compound & space group & system & functional & result \\
\hline
orthorhombic Dy-Ru-Be compound Dy$_{2}$Ru$_{2}$Be(001) & Immm, #71 & - & RPA, on RPBE's structures & adsorption energy of CO in the RPA -1.36 eV \\
Mg3Cd2Te5 & R3m & - & r2SCAN+rVV10 & volume 33.9 Å³ per atom \\
tetragonal Y-Rh-Ga compound Y$_{2}$RhGa$_{8}$(113) & P4/mmm, #123 & - & r2SCAN & work function 4.18 eV \\
Zr6PtGa & P4/mmm & (112) surface, slab: large & r2SCAN & adsorption energy of H by r2SCAN -1.29 eV; adsorption energy of OH by r2SCAN -2.909 eV; adsorption energy of H less that of OH by r2SCAN 1.61 eV \\
triclinic zinc osmium oxide (Zn$_{15}$OsO$_{16}$) & P1, #1 & - & HSE06 & calculated band gap 1.63 eV \\
monoclinic strontium bismuth oxide (SrBi$_{2}$O$_{4}$) & C2/m, #12 & (100) facet & r2SCAN+rVV10 & semilocal electron affinity 1.74 eV; semilocal ionisation energy 4.82 eV \\
La₃DyC₈ & No. 123 & - & r2SCAN & volume 16.4 Å³ per atom \\
CdNi2TeO6 & R3 & - & r2SCAN+U & largest atomic moment 1.69 μB; magnetisation 0.00 T; lead of parallel spins over the best other order -29 meV per magnetic atom \\
tetragonal copper cadmium gallium telluride (CuCd$_{2}$GaTe$_{4}$) & I-42m, #121 & - & r2SCAN+rVV10 & electron mass in the lightest direction 0.09 mₑ; electron mass in the heaviest direction 0.11 mₑ; electrons' distance to the next band at their edge 1.50 eV; electrons' least distance to the next band, among the states near their edge 1.38 eV; distance from the electrons' edge to the other spin's 0.00 eV; hole mass in the lightest direction 0.61 mₑ \\
orthorhombic yttrium aluminum sulfide (Y$_{3}$AlS$_{6}$) & Cmc2$_{1}$, #36 & - & r2SCAN+rVV10 & formation energy -2.15 eV per atom \\
monoclinic lithium niobium oxide (LiNb$_{7}$O$_{12}$) & P2$_{1}$/c, #14 & - & r2SCAN & bulk modulus 154 GPa \\
monoclinic Y-Rh-Zn compound Y$_{2}$RhZn(100) & P2$_{1}$/m, #11 & - & RPBE & adsorption energy of O by RPBE -1.934 eV \\
monoclinic calcium magnesium zinc arsenide (CaMg$_{7}$Zn$_{16}$As$_{16}$) & C2/m, #12 & - & r2SCANh & calculated band gap 1.01 eV \\
Ge5Se6 & C2/m & - & r2SCAN & formation energy -0.15 eV per atom \\
AlB15As8P8 & C2 & (001) surface & r2SCAN & surface energy 1.58 J/m² \\
rock-salt PbTe & Fm-3m & - & derived from a search for surface states (r2SCAN+rVV10) & share of the crystal's semilocal gap that the face keeps 94 % \\